{"compound": "scheelite-type BaWO4", "space_group": "I41/a, tetragonal", "system": "+3.6% shear deformation between [110] and [001]", "method": "PBE0+SOC", "softest optical mode frequency at q = 0 (negative if unstable) [cm^-1]": 63.78}